DFT results

DFT (LDA) predicts that InSe (space group No. 140) has a volume of 25.3 Å³/atom.

DFT (PBEsol) predicts that Ti2Ta2Ru5Al (space group No. 38) (-1% uniaxial strain along [001]) (remark: doubtful) has a density of states within about 0.2 eV of the Fermi level of 0.339 states/eV per atom.